Simulation summary

DFT-PBE run on WMo3N2 (Imm2) finished: electronic density of states near the Fermi level (within about 0.2 eV) = 0.558 states/eV per atom
DFT-PBEsol run on CuTe, sheet finished: electronic density of states near the Fermi level (within about 0.2 eV) = 0.316 states/eV per atom
DFT-PBEsol run on TaWB2 (#166), fixed TaWC2 cell finished: electronic density of states near the Fermi level (within about 0.2 eV) = 0.323 states/eV per atom, average Fermi velocity = 5.418 10⁵ m/s
DFT-PBE run on WMoRu6 (P-6m2) finished: electronic density of states near the Fermi level (within about 0.2 eV) = 1.047 states/eV per atom